DFT results

Within r2SCAN, B1 ScAs is found to have a plasma energy in r2SCAN of 2.60 eV, a resistivity at 300 K of a square wire 8 nm wide in r2SCAN of 68.4 μΩ cm, a phonon-limited resistivity at 77 K by Ziman's formula in r2SCAN of 1.77 μΩ cm, a rise of the phonon-limited resistivity with temperature at 300 K in r2SCAN of 0.39 % per K, a Drude lifetime of the electrons at 300 K in r2SCAN of 40.3 fs and a ratio of the highest to the lowest resistivity by direction in r2SCAN of 1.
HgBeF4 (I41/a) was studied in r2SCAN, where its volume equals 11.2 Å³/atom.
Within r2SCAN, rhombohedral KIO3 is found to have a formation energy of -0.99 eV/atom. In the lab, KIO3 (P1) shows a formation enthalpy of -508.4 kJ/mol, or -1.054 eV/atom (298 K).
Within r2SCAN, Nb (Im-3m) is found to have a net magnetic moment of 0.00 μB/atom.
NaB6 (Pm-3m) was studied in PBEsol, Reuss's bound at 300 K, where its Reuss bulk modulus at 300 K by PBEsol equals 132 GPa.
ZnBe2Se3 (Imm2) was studied in a calculation of effective masses (r2SCAN on HSE06's structure, without spin-orbit coupling), where its hole mass in the lightest direction equals 0.24 mₑ, its hole mass in the heaviest direction equals 5.58 mₑ, its holes' distance to the next band at their edge equals 0.16 eV, its electrons' least distance to the next band, among the states near their edge equals 0.81 eV and its holes' least distance to the next band, among the states near their edge equals 0.10 eV.
KNaSiF6 (R3) was studied in r2SCAN (remark: without LO-TO splitting), where its highest zone-center phonon frequency equals 729 cm-1.
BaTeF6 (Fdd2) was studied in r2SCAN, where its static dielectric constant equals 7.9.
ZrMnSi (Pnma) was studied in PBE, where its theoretical band gap equals 0.00 eV.
RbNbWO6 (P2_12_12_1) was studied in r2SCAN, where its volume equals 19.2 Å³/atom.
Within HSE06, CdZnSi2As4 (I-4) is found to have a theoretical least direct gap of 1.77 eV.
Mg2TaN3 (Cc) was studied in at 0 K, r2SCAN+rVV10, where its largest clamped Pockels coefficient r equals 30.76 pm/V, its clamped n³r in the best direction equals 672.2 pm/V and its largest clamped n³r over the permittivity along the field equals 13.51 pm/V.
Within r2SCAN+D4, AgCuI2 (F-43m) is found to have a mean electron effective mass of 0.20 m_e.
Within phonons alone in PBEsol, at 300 K, TiCuSiAs (P4/nmm) is found to have a mean free path of electrons at 300 K of 10.3 nm.
Sr2LaNi (Cmcm) was studied in r2SCAN, where its net magnetic moment equals 0.00 μB/atom.
Li2MgPt (F-43m) was studied in r2SCAN, where its phonon-limited resistivity at 300 K equals 11.5 μΩ cm.
Within r2SCAN, CaPtSi3 (Cmmm) is found to have a density of 5.75 g/cm³, an energy above competing phases of 66 meV/atom, a cohesive energy of 4.98 eV/atom and a states at Fermi level of 0.30 per eV per atom.
AcGaO3 (R-3c) was studied in r2SCAN, where its formation energy equals -2.96 eV/atom.
Within r2SCAN, scheelite-type HfSiO4 (I41/a) is found to have a hole mass in the heaviest direction of 9.17 mₑ, a holes' distance to the next band at their edge of 0.00 eV, an electrons' least distance to the next band, among the states near their edge of 0.00 eV, a holes' least distance to the next band, among the states near their edge of 0.00 eV, a distance from the electrons' edge to the other spin's of 0.00 eV and a distance from the holes' edge to the other spin's of 0.00 eV.
Within r2SCAN, YMgHg2 (Fm-3m) is found to have a resistivity at 300 K of a square wire 8 nm wide in r2SCAN of 21.3 μΩ cm.
Within PBEsol, BaPdBi (P213) is found to have a formation energy of -0.69 eV/atom.
Within HSE06, NiAs-type MgSe is found to have a volume of 20.6 Å³/atom.
Cs2NaGaF6 (Fm-3m) was studied in r2SCAN, where its formation energy equals -3.07 eV/atom.
K2Sr2Sb4I3 (I4/mmm) was studied in r2SCAN, for the best-conducting or the mean polarisation, where its energy of the lowest plasmon for the best-conducting or the mean polarisation equals 3.07 eV.